CsPb(CO3)2 [C2/c]
functional: r2SCAN meta-GGA
total DOS at the Fermi energy calculated with SOC: 0.24 per eV per atom